[LAK on r2SCAN geometries] InGaZnO₄ in the amorphous phase, Zn atom (bonded to 5 O; 2.46 Å from the defect) at interstitial H (charge -1; as a hydroxyl; nearest metals Zn at 2.5 Å, Ga at 2.7 Å, Zn at 2.7 Å, In at 2.8 Å and Zn at 2.8 Å) (remark: such values missed their lab check; a learned potential made the glass; metals trap two of the electrons, and in HSE06 such forms are almost never as stable as charge +1; includes a lasting rearrangement of the glass): quadrupole coupling C_Q of ⁶⁷Zn = -8.8 MHz
[r2SCAN meta-GGA] amorphous oxide with a metal composition of In:Ga:Zn = 1:1:2, Zn atom (bonded to 4 O and 1 H; to 4 O without the defect; 2.03 Å from the defect) at an O vacancy holding one H (charge +1; as H on metal; the missing O was bonded to 2 Ga and 1 Zn; nearest metals Ga at 1.7 Å, Ga at 1.9 Å, Zn at 2.0 Å, In at 3.2 Å and Zn at 3.4 Å) (remark: such values missed their lab check; a learned potential made the glass): quadrupole coupling C_Q of ⁶⁷Zn = 14.4 MHz, field-gradient asymmetry η = 0.43
[r2SCAN meta-GGA] amorphous oxide with a metal composition of In:Ga:Zn = 1:3:6, Zn atom (bonded to 4 O; 2.61 Å from the defect) at an O vacancy (charge +2; the missing O was bonded to 4 Zn; nearest metals Zn at 2.2 Å, Zn at 2.3 Å, Zn at 2.5 Å, Zn at 2.6 Å and Zn at 2.7 Å) (remark: such values missed their lab check; a learned potential made the glass): quadrupole coupling C_Q of ⁶⁷Zn = 38.1 MHz, field-gradient asymmetry η = 0.55
[LAK on r2SCAN geometries] amorphous oxide with a metal composition of In:Ga:Zn = 1:1:4, Zn atom (bonded to 4 O; 3.91 Å from the defect) at an O vacancy (charge +2; the missing O was bonded to 1 In and 3 Zn; nearest metals Zn at 2.0 Å, Zn at 2.3 Å, In at 2.4 Å, Zn at 2.6 Å and Zn at 3.3 Å) (remark: such values missed their lab check; a learned potential made the glass; the sign means little, as η is near 1): quadrupole coupling C_Q of ⁶⁷Zn = 18.5 MHz